Calculated properties

| Crystal | Case | Theory | Remark | Isotropic ¹¹⁵In hyperfine coupling [MHz] | Principal ¹¹⁵In hyperfine value (smallest in size) [MHz] | Principal ¹¹⁵In hyperfine value (middle in size) [MHz] | Principal ¹¹⁵In hyperfine value (largest in size) [MHz] |
|---|---|---|---|---|---|---|---|
| a-In-Ga-O (cation ratio In:Ga = 3:1) | In atom (neighbours O at 2.06, 2.09, 2.09 and 2.10 Å; nearest metal Ga at 3.18 Å; 2.3 Å from the defect) at an O vacancy (charge +1; the missing O was bonded to 4 In; nearest metals In at 2.0 Å, In at 2.3 Å, In at 2.6 Å, In at 3.4 Å and In at 3.9 Å) | r2SCAN meta-GGA | not checked against measurements; a learned potential made the glass; it may ionize in a larger cell; this method's Ga and In couplings were 30 to 70% too small in two measured radicals; the isotropic part lacks core polarization; this form is never the stable one in HSE06 | 589 | 569 | 571 | 627 |
| InGaZnO4 (amorphous, low density, 4.75 g/cm³) | In atom (neighbours O at 2.01, 2.07, 2.14, 2.16 and 2.36 Å; nearest metal Ga at 3.29 Å; 4.99 Å from the defect) at an O vacancy (charge +1; the missing O was bonded to 1 In and 2 Ga; nearest metals Ga at 1.9 Å, In at 2.2 Å, Ga at 2.6 Å, Zn at 3.2 Å and Zn at 3.3 Å) | LAK on r2SCAN geometries | not checked against measurements; a learned potential made the glass; the isotropic part lacks core polarization; this form is never the stable one in HSE06 | 144 | 140 | 140 | 152 |
| amorphous In-Zn oxide (In:Zn = 2:1) | In atom (neighbours O at 2.10, 2.14, 2.20, 2.23 and 2.25 Å; nearest metal In at 3.07 Å; 3.64 Å from the defect) at interstitial H (charge 0; as H on metal; nearest metals Zn at 1.7 Å, Zn at 2.4 Å, In at 2.8 Å, In at 3.1 Å and Zn at 3.2 Å) | HSE06 on r2SCAN geometries | a learned potential made the glass; the structure isn't a minimum in HSE06; this method's Ga and In couplings were 30 to 70% too small in two measured radicals; the isotropic part lacks core polarization; this form is never the stable one in HSE06 | -28.3 | -26.0 | -29.0 | -29.8 |
| amorphous In-Ga oxide (In:Ga = 1:2) | In atom (neighbours O at 2.07, 2.10, 2.16, 2.21, 2.41 and 2.47 Å; nearest metal Ga at 2.88 Å; 4.02 Å from the defect) at an O vacancy (charge +1; the missing O was bonded to 1 In and 2 Ga; nearest metals Ga at 1.7 Å, In at 2.1 Å, Ga at 2.5 Å, In at 3.1 Å and Ga at 3.6 Å) | LAK on r2SCAN geometries | not checked against measurements; a learned potential made the glass; the isotropic part lacks core polarization; this form is never the stable one in HSE06 | 99.0 | 97.0 | 97.0 | 102 |
| amorphous oxide with a metal composition of In:Ga:Zn = 4:2:3 | In atom (neighbours O at 2.05, 2.11, 2.11, 2.19 and 2.55 Å; nearest metal Zn at 3.05 Å; 4.22 Å from the defect) at an O vacancy (charge +1; the missing O was bonded to 1 In, 1 Ga and 1 Zn; nearest metals Ga at 1.7 Å, Zn at 1.9 Å, In at 2.1 Å, In at 3.2 Å and Ga at 3.3 Å) | HSE06 on r2SCAN geometries | not checked against measurements; a learned potential made the glass; this method's Ga and In couplings were 30 to 70% too small in two measured radicals; the isotropic part lacks core polarization; this form is never the stable one in HSE06 | 43.7 | 42.2 | 42.7 | 46.2 |
| amorphous In-Ga-Zn oxide (In:Ga:Zn = 5:1:6) | In atom (neighbours O at 2.01, 2.06, 2.19, 2.20 and 2.40 Å; nearest metal In at 3.17 Å; 3.94 Å from the defect) at an O vacancy holding two H (charge +1; as one H on metal and a hydroxyl; the missing O was bonded to 2 In and 1 Ga; nearest metals Ga at 1.9 Å, In at 2.4 Å, In at 2.5 Å, Zn at 3.2 Å and Zn at 3.7 Å) | HSE06 on r2SCAN geometries | not checked against measurements; a learned potential made the glass; this method's Ga and In couplings were 30 to 70% too small in two measured radicals; the isotropic part lacks core polarization; this form is never the stable one in HSE06 | 77.5 | 75.3 | 75.9 | 81.2 |
| amorphous oxide with a metal composition of In:Ga:Zn = 4:1:1 | In atom (neighbours O at 2.04, 2.07, 2.13 and 2.15 Å; nearest metal Zn at 3.14 Å; 2.51 Å from the defect) at an O vacancy holding one H (charge 0; as H on metal; the missing O was bonded to 1 In and 2 Ga; nearest metals In at 1.9 Å, Zn at 2.0 Å, In at 2.4 Å, In at 2.5 Å and Ga at 3.4 Å) | LAK on r2SCAN geometries | not checked against measurements; a learned potential made the glass; the structure isn't a minimum in HSE06; the isotropic part lacks core polarization; this form is never the stable one in HSE06 | -70.4 | -59.1 | -74.2 | -77.8 |
| amorphous oxide with a metal composition of In:Ga:Zn = 1:1:2 | In atom (neighbours O at 2.07, 2.08, 2.11 and 2.12 Å; nearest metal Zn at 2.91 Å; 4.34 Å from the defect) at an O vacancy holding one H (charge 0; as H on metal; the missing O was bonded to 1 In, 1 Ga and 2 Zn; nearest metals In at 2.0 Å, In at 2.0 Å, Zn at 2.1 Å, Ga at 2.6 Å and Zn at 3.3 Å) | r2SCAN meta-GGA | not checked against measurements; a learned potential made the glass; it may ionize in a larger cell; this method's Ga and In couplings were 30 to 70% too small in two measured radicals; the isotropic part lacks core polarization; this form is never the stable one in HSE06 | 171 | 170 | 170 | 174 |
| amorphous In-Ga-Zn oxide (In:Ga:Zn = 2:1:3) | In atom (neighbours O at 2.10, 2.13, 2.19, 2.20, 2.27 and 2.37 Å; nearest metal In at 3.06 Å; 5.25 Å from the defect) at an O vacancy (charge +1; the missing O was bonded to 2 In and 1 Zn; nearest metals In at 2.1 Å, In at 2.3 Å, Zn at 2.3 Å, In at 3.0 Å and In at 3.2 Å) | LAK on r2SCAN geometries | not checked against measurements; a learned potential made the glass; the isotropic part lacks core polarization; this form is never the stable one in HSE06 | 81.0 | 77.0 | 77.0 | 88.0 |
| amorphous In-Zn oxide (In:Zn = 5:1) | In atom (neighbours O at 2.12, 2.18, 2.22, 2.25 and 2.30 Å; nearest metal Zn at 2.88 Å; 1.95 Å from the defect) with the most spin in its sphere at an O vacancy (charge +1; the missing O was bonded to 1 In and 2 Zn; nearest metals Zn at 1.8 Å, In at 2.0 Å, Zn at 2.3 Å, In at 3.1 Å and In at 3.6 Å) | r2SCAN meta-GGA | not checked against measurements; a learned potential made the glass; it may ionize in a larger cell; this method's Ga and In couplings were 30 to 70% too small in two measured radicals; the isotropic part lacks core polarization; this form is never the stable one in HSE06 | 2068 | 1997 | 2002 | 2206 |
| amorphous oxide with a metal composition of In:Ga:Zn = 5:1:3 | In atom (neighbours O at 2.06, 2.11, 2.13, 2.14 and 2.33 Å; nearest metal In at 3.16 Å; 5.13 Å from the defect) at an O vacancy (charge +1; the missing O was bonded to 1 Ga and 2 Zn; nearest metals Ga at 1.8 Å, Zn at 2.0 Å, Zn at 2.2 Å, In at 2.9 Å and Ga at 3.4 Å) | HSE06 on r2SCAN geometries | not checked against measurements; a learned potential made the glass; this method's Ga and In couplings were 30 to 70% too small in two measured radicals; the isotropic part lacks core polarization; this form is never the stable one in HSE06 | 48.2 | 46.3 | 46.6 | 51.8 |
| amorphous oxide with a metal composition of In:Ga:Zn = 1:2:1 | In atom (neighbours O at 2.15, 2.16, 2.19, 2.22, 2.27 and 2.29 Å; nearest metal Ga at 2.99 Å; 7.05 Å from the defect) at an O vacancy holding one H (charge 0; as H on metal; the missing O was bonded to 1 In and 2 Ga; nearest metals Ga at 1.9 Å, Ga at 1.9 Å, Zn at 3.0 Å, Ga at 3.1 Å and Ga at 3.2 Å) | LAK on r2SCAN geometries | not checked against measurements; a learned potential made the glass; the isotropic part lacks core polarization; this form is never the stable one in HSE06 | 151 | 147 | 148 | 159 |
| amorphous oxide with a metal composition of In:Ga:Zn = 1:3:2 | In atom (neighbours O at 2.09, 2.10, 2.22, 2.42 and 2.47 Å; nearest metal Zn at 3.14 Å; 2.26 Å from the defect) with the most spin in its sphere at an O vacancy (charge +1; the missing O was bonded to 1 In, 1 Ga and 1 Zn; nearest metals In at 2.3 Å, Zn at 2.3 Å, Ga at 2.6 Å, Zn at 3.2 Å and Ga at 3.6 Å) | HSE06 on r2SCAN geometries | not checked against measurements; a learned potential made the glass; it may ionize in a larger cell; this method's Ga and In couplings were 30 to 70% too small in two measured radicals; the isotropic part lacks core polarization; this form is never the stable one in HSE06 | 2573 | 2511 | 2514 | 2695 |
| amorphous In-Ga-Zn oxide (In:Ga:Zn = 3:2:1) | In atom (neighbours O at 2.05, 2.13, 2.17, 2.26 and 2.29 Å; nearest metal Zn at 3.09 Å; 4.66 Å from the defect) at an O vacancy (charge +1; the missing O was bonded to 3 In and 1 Ga; nearest metals In at 1.9 Å, In at 2.3 Å, In at 2.5 Å, Ga at 2.8 Å and In at 3.8 Å) | r2SCAN meta-GGA | not checked against measurements; a learned potential made the glass; it may ionize in a larger cell; this method's Ga and In couplings were 30 to 70% too small in two measured radicals; the isotropic part lacks core polarization; this form is never the stable one in HSE06 | 279 | 275 | 275 | 285 |
| a-In-Ga-O (cation ratio In:Ga = 1:5) | In atom (neighbours O at 2.10, 2.13, 2.14, 2.24 and 2.58 Å; nearest metal Ga at 3.12 Å; 3.55 Å from the defect) with the most spin in its sphere at an O vacancy holding one H (charge 0; as H on metal; the missing O was bonded to 3 Ga; nearest metals Ga at 1.7 Å, Ga at 1.8 Å, Ga at 2.2 Å, Ga at 3.4 Å and Ga at 3.5 Å) | LAK on r2SCAN geometries | not checked against measurements; a learned potential made the glass; it may ionize in a larger cell; the isotropic part lacks core polarization; this form is never the stable one in HSE06 | 3289 | 3230 | 3232 | 3405 |
| a-In-Ga-O (cation ratio In:Ga = 1:1) | In atom (neighbours O at 2.03, 2.07 and 2.08 Å; nearest metal Ga at 2.93 Å; 1.49 Å from the defect) with the most spin in its sphere at an O vacancy (charge +1; the missing O was bonded to 1 In and 2 Ga; nearest metals In at 1.5 Å, Ga at 1.8 Å, Ga at 3.5 Å, Ga at 3.5 Å and In at 3.5 Å) | HSE06 on r2SCAN geometries | not checked against measurements; a learned potential made the glass; this method's Ga and In couplings were 30 to 70% too small in two measured radicals; the isotropic part lacks core polarization; this form is never the stable one in HSE06 | 2443 | 2334 | 2341 | 2652 |
| a-In-Zn-O (cation ratio In:Zn = 1:5) | In atom (neighbours O at 2.09, 2.13, 2.16, 2.19 and 2.24 Å; nearest metal Zn at 2.97 Å; 3.26 Å from the defect) at interstitial H (charge 0; as H on metal; nearest metals Zn at 1.6 Å, Zn at 1.8 Å, In at 2.7 Å, Zn at 2.9 Å and Zn at 2.9 Å) | r2SCAN meta-GGA | a learned potential made the glass; the structure isn't a minimum in HSE06; this method's Ga and In couplings were 30 to 70% too small in two measured radicals; the isotropic part lacks core polarization; this form is never the stable one in HSE06 | -48.1 | -47.3 | -48.2 | -48.7 |
| amorphous In-Zn oxide (In:Zn = 1:2) | In atom (neighbours O at 2.10, 2.13, 2.17, 2.17, 2.48 and 2.50 Å; nearest metal Zn at 3.10 Å; 4.75 Å from the defect) at an O vacancy (charge +1; the missing O was bonded to 2 In and 1 Zn; nearest metals Zn at 1.7 Å, In at 2.1 Å, In at 2.1 Å, Zn at 2.9 Å and Zn at 3.2 Å) | HSE06 on r2SCAN geometries | not checked against measurements; a learned potential made the glass; this method's Ga and In couplings were 30 to 70% too small in two measured radicals; the isotropic part lacks core polarization; this form is never the stable one in HSE06 | 86.6 | 84.1 | 84.6 | 91.1 |
| amorphous oxide with a metal composition of In:Ga:Zn = 3:1:1 | In atom (neighbours O at 2.10, 2.18, 2.18, 2.22, 2.25 and 2.34 Å; nearest metal Zn at 2.98 Å; 3.66 Å from the defect) at interstitial H (charge 0; as H on metal; nearest metals Zn at 1.7 Å, In at 1.9 Å, In at 3.4 Å, In at 3.5 Å and Zn at 3.6 Å) | LAK on r2SCAN geometries | a learned potential made the glass; the structure isn't a minimum in HSE06; the isotropic part lacks core polarization; this form is never the stable one in HSE06 | -63.6 | -62.0 | -63.8 | -65.0 |